We ran r2SCAN+rVV10 on acetic acid adsorbed on Ge(100)-(2×1), with one H on each dimer atom (non-dissociative adsorption, θ = 0.78 nm⁻²) and found that its slab deformation energy is 0.01 eV, its adsorbate distortion energy is 0.01 eV, its interaction energy (E$_{int}$) of the distorted fragments, adsorbate and surface is -0.40 eV and its non-local van der Waals contribution to the adsorption energy is -0.22 eV.

When cleavage of iodine from surface-bound Al(CH$_3$)I$_2$, with Al(CH$_3$)I and I both staying adsorbed, on Al$_3$Ti(110) terminated by aluminum is calculated with optB88-vdW//rev-vdW-DF2 (remark: the same calculation in rev-vdW-DF2 missed its lab check; the top lies below the separated reactants or products), the transition-state energy relative to the adsorbed reactant is 0.03 eV and the transition-state energy referenced to the vapour-phase reactant is -1.96 eV.

When the band of the symmetric Hf-Cl stretch of Cl bonded to Hf (one mode per cell) at the reacting site after the step Si-H* + HfCl4 → Si-HfCl3* + HCl on H–Si(100)(2×1) with one Si–H bond per dimer atom (lateral cell size 1.2 nm²) is calculated with PBEsol (remark: not checked against measurements; the product may have lower forms; rough, from few k-points), the IR intensity per cell summed over both in-plane directions is 2.1 km/mol.

When a surface Mo atom (bonded to 2 O and 10 Mo, and to Cl of the adsorbate; 1.1 Å below the adsorbate-free surface's top heavy atom) beside reacted MoOCl4 (split into Cl3MoO (on Mo and O) and Cl (on Mo)) on Mo(110), with half a layer of O in threefold hollows (2×1) (coverage 0.89 per nm²) is calculated with r2SCAN on r2SCAN+rVV10 geometries (remark: other products may be lower), the Bader charge on Mo in the ground state is 0.75 e and the Q$_{Bader}$ of Mo (final state, incl. core-hole charge) is 0.29 e.

We ran rev-vdW-DF2 on the reaction cyclo[CCH2CH2CHCHCHCH2CH]* → cyclo[CCCH2CH2CHCHCHCH2]* + H* on Al/Ir-terminated IrAl(110) (remark: not checked against measurements) and found that its energy change of the surface reaction, each species adsorbed on its own is -0.64 eV.

When an O atom (bonded to 1 Ga and 2 Zn at 1.81 to 1.88 Å) in a-Ga-Zn-O (cation ratio Ga:Zn = 1:2) (no defects, quench #1) is calculated with HSE06 on r2SCAN geometries (remark: such values missed their lab check; a learned potential made the glass), the C_Q(¹⁷O) is 4.59 MHz.

When SrPdAs [P6$_3$/mmc, hexagonal] (r2SCAN lattice parameters and atomic positions) is calculated with PBEsol, the v$_F$ (Fermi-surface average) is 6.54 ×10⁵ m/s.

We ran LC-ωPBE-D3(BJ)/SMD//B3LYP-D4 on the aqueous cleavage of the Si-N bond of Si(NHSiH3)2F-NHSiH3 (a cluster model of silicon nitride) by NH3 (3 further explicit waters, etchant at 1 mol/L, associative path) (remark: this method missed its lab check; ωB97M-V's Si-N barriers are far below those from measured etch rates) and found that its Gibbs energy of activation at 25 °C taken as the largest increase from the reactants or any preceding minimum is 78.9 kJ mol⁻¹ and its log10 of the per-bond transition state theory rate in s⁻¹ at 25 °C in 1 M etchant is -1.0.

We ran PBE0-D3(BJ)//ωB97X-D3(BJ) on O atom elimination from CrOCl$_4$ upon gas-phase electron capture to leave the CrCl$_4$⁻ anion (remark: not checked against measurements) and found that its thermodynamic threshold energy at 0 K is -2.08 eV.

We ran DD-PBE0 + transition-state theory with r2SCAN prefactors on oxygen vacancy in amorphous In–Ga–Zn–O (In:Ga:Zn = 1:2:1) (averaged over samples) (remark: a learned potential made the glass; not checked against measurements) and found that its log10 of the defect diffusivity in cm²/s, charge +2, 100 °C is -22.5, its log10 of the defect diffusivity in cm²/s, charge +2, 200 °C is -18.1, its log10 of the defect diffusivity in cm²/s, charge +2, 300 °C is -15.2 and its log10 of the defect diffusivity in cm²/s, charge +2, 400 °C is -13.1.

When the Si–vacancy complex (Si$_{N}$–V$_{N}$) in beta-Si$_3$N$_4$ [P6$_3$/m, hexagonal] (charge -1, spin 1/2, on the N site with 3 Si at a mean 1.74 Å and the N site with 3 Si at a mean 1.74 Å, about C1 symmetry, nucleus: Si with 3 Si at 2.17 to 2.21 Å, part of the defect, 2.54 Å from the atom with the most spin) is calculated with HSE06 (remark: this charge is never the stable one; the isotropic part lacks core polarization), the isotropic ²⁹Si hyperfine parameter A$_{iso}$ is -157 MHz and the anisotropic ²⁹Si hyperfine constant b (A∥ = a + 2b) is 6.01 MHz.

When P substituting for Al at the (111) coherent twin boundary in Al [Fm$\bar{3}$m, cubic] is calculated with r2SCAN (VASP) (remark: not checked against measurements; a lower structure may be missing), the segregation energy at the site closest to the fault plane (negative = bound) is -0.066 eV.